Simulation summary

compound	system	theory	remark	result
equilibrium [SbCl3(OH)]⁻(aq) + H2O ⇌ [SbCl3(OH)2]²⁻(aq) + H⁺(aq)	-	ωB97M-V/SMD//B3LYP-D4 with 12 explicit outer waters plus a DLPNO-CCSD(T) correction found without them	the same calculation in ωB97M-V/SMD missed its lab check; the method's mean absolute error on like measurements is 1.9 log units; a species often fell apart among outer waters	−log Ka at 25 °C 2.8
Cu-for-W substitution in a freestanding 2H-phase WSe2 monolayer	-	dielectric-dependent range-separated hybrid r2SCAN	such values missed their lab check	(1−/2−) level relative to the valence band maximum 2.47 eV; (1−/2−) level's depth below the conduction band minimum 0.11 eV; ε(-1/-2) − E_vac -3.30 eV
Al_Ir at the asymmetric Σ75 (3 -4 0)/(2 -11 10) GB (θ = 52.2°) in CsCl-structured IrAl	energetically preferred among the arrangements tried, N_antisite/A = 1.49 nm⁻²	r2SCAN	not checked against measurements	mean energy of segregation per antisite defect from a substitutional lattice site in bulk IrAl (negative if exothermic) -2.60 eV
a-SiO2 (4.1 OH/nm²)	reaction [C6H5O3P]H* + MoCl5 → [C6H5O3P]MoCl4* + HCl at a full inhibitor layer of phenylphosphonic acid (bound by PhPO3H2 + OH* → PC6H6O3* + H2O; 3.4 per nm²), 1.45 nm² supercell, gas pressure 10 Pa	transition-state theory on r2SCAN+rVV10	not checked against measurements; a chelated product may be lower; from a constrained structure, not a true saddle; one patch of a glass that a learned potential made; the products lie above the transition state; the slab has a lower form; with estimated vibrations	lg(r_net / s⁻¹) per site, competing pathways excluded, T = 250 °C -5.7; lg(r_net / s⁻¹) per site, competing pathways excluded, T = 400 °C -4.1; lg(r_net / s⁻¹) per site, competing pathways excluded, T = 550 °C -3.0
4H-SiC(0001) covered with H	neutral B atom on Si's site, lateral cell area of 0.98 nm²	r2SCAN+rVV10	-	average boron–host bond length in the first atomic layer of the surface 1.75 Å; mean distance from B in the third atomic layer to its bonded host neighbours 1.75 Å; mean length of the B atom's bonds to the host (in the fifth atomic layer) 1.76 Å; mean length of the B atom's bonds to the host (in the top atomic layer, without that site's H) 1.63 Å
*CCH2CH2C → *CCH2CHC + *H over Ir(111)	-	optB88-vdW//rev-vdW-DF2	not checked against measurements	reaction energy at infinite separation of the adsorbed species 0.35 eV
conversion of adsorbed CCHCHO and adsorbed oxygen into adsorbed CCHCO and adsorbed OH on Ru(0001)	-	RPBE//rev-vdW-DF2	not checked against measurements	reaction energy at infinite separation of the adsorbed species 0.64 eV
otherwise H-terminated Si(111)	reaction Si2H6(g) → SiH3* + SiH3* (dissociative adsorption) at two neighbouring top atoms (bare Si and bare Si), lateral cell area of 1.15 nm²	transition-state theory on rev-vdW-DF2//r2SCAN+rVV10	r2SCAN+rVV10 missed its lab check on barriers	log10 of the rate constant in s⁻¹ from the adsorbed state at 800 °C 9.4; log10 of the rate constant in s⁻¹ from the adsorbed state at 1000 °C 9.8